Sc5Ag4Li (P4/mmm); MACE-MPA-0 (machine-learned potential); volume per atom 20.5 A^3/atom
InB7P6As2 (P3m1); r2SCAN+D3(BJ); volume per atom 13.5 A^3/atom
PbAg2SnS4 (lead silver tin sulfide) (I222), started as I222 (form 1); DFT-PBEsol; volume per atom 22.7 A^3/atom
Hf3InN (Pm-3m); DFT-r2SCAN; volume per atom 17.6 A^3/atom